When [Bi(C₂H₃O₂)(OH)(H₂O)₄]⁺ dissolved in water (pentagonal pyramidal, singlet, ligand bound by 1 carboxyl O; ligand, in any protonation state: acetate) is calculated with B3LYP-D4/C-PCM with no outer waters, the highest ν_harm is 3826 cm^-1.
When an O atom (bonded to 2 In and 1 Ga; 3.55 Å from the defect) at an O vacancy (charge +2; the missing O was bonded to 1 In and 2 Ga; nearest metals Ga at 1.7 Å, In at 2.3 Å, Ga at 2.9 Å, Ga at 3.0 Å and In at 3.5 Å) in amorphous In-Ga-Zn oxide (In:Ga:Zn = 3:2:1) is calculated with HSE06 on r2SCAN geometries (remark: such values missed their lab check; a learned potential made the glass), the ¹⁷O quadrupole coupling constant (C_Q) is 6.09 MHz.
When a bilayer of SnSSe (Se-Sn-S from the bottom) on SnSSe (S-Sn-Se from the bottom) in AbC AcB stacking (sites lettered from the bottom, anions in capitals) is calculated with DFT-LDA (remark: not checked against measurements), the interlayer separation measured between the facing planes of atoms is 2.822 Å, the potential step ΔV (upper minus lower vacuum) is 17.1 mV, the interlayer C-mode frequency (rigid-layer approximation) is 21.5 cm^-1, the rigid-layer compressional mode frequency is 32.1 cm^-1 and the V_top − V_bottom (mean electrostatic potential at each layer's atoms) is 18.4 mV.
We ran PBEsol ΔSCF on r2SCAN+rVV10 geometries on an F atom (bonded to 2 Ti of the surface) of reacted NF3 (split into NO (with O from the slab, with no bond to the surface) and 3 × F (on Ti)) on bare anatase-phase TiO₂ (101) substrate (coverage 0.86 per nm²) (remark: not checked against measurements; other products may be lower) and found that its F 1s binding energy shift relative to F bonded to N in gas-phase NF₃ is -4.33 eV.